Computed values

At the MACE-MPA-0 (machine-learned potential) level, a B19 VPt(001) slab (19.0 Å film) shows a surface energy σ of 1.8 J/m2.